Computed values

CoTiGe [No. 189] (ε_[11-20] = -1.2%, uniaxial) was studied in LDA, where its magnetic moment equals 0.00 μB per atom.

ScMoSnN [P-3m1] was studied in HSE06, where its lowest optical phonon at the zone centre (negative if imaginary) equals 70.69 cm⁻¹.

Within r²SCAN, Al4Ga2PNAs4 [No. 8] is found to have a formation energy of -0.57 eV per atom.

Within PET-MAD-S 1.6 (machine-learned potential), Sc2N [No. 186] (biaxially strained by +3.6% in the (11-20) plane) is found to have a volume of 16.9 Å³ per atom.

Al5As3Se3 [No. 25] was studied in PET-MAD-S 1.6 (machine-learned potential), where its shear modulus (Hill average) equals 29.41 GPa, its Young's modulus (Hill average) equals 73.58 GPa, its Poisson's ratio (Hill average) equals 0.251, its longitudinal speed of sound in a polycrystal equals 4.865 km/s, its transverse speed of sound in a polycrystal equals 2.805 km/s and its elastic Debye temperature equals 321.0 K.

Bi2Ni [No. 12] (P = 1 GPa) was studied in PET-OMAD-S (machine-learned potential), where its volume equals 22.6 Å³ per atom.

Within HSE06, ilmenite NiTiO3 [R-3] (+4.5% uniaxial strain along [1-100], other dimensions held) (remark: not the ground state) is found to have a lowest optical phonon at the zone centre (negative if imaginary) of 171.7 cm⁻¹.

Al2ScPd3 [P4/mmm] was studied in PBEsol, where its elastic constant C33 equals 240.7 GPa, its elastic constant C44 equals 71.35 GPa, its Drude plasma energy (mean over directions) equals 5.753 eV, its Drude plasma energy (in the basal plane) equals 6.302 eV, its Drude plasma energy (along c) equals 4.457 eV and its resistivity times mean free path, ρλ (mean over directions) equals 10.57 10⁻¹⁶ Ω m².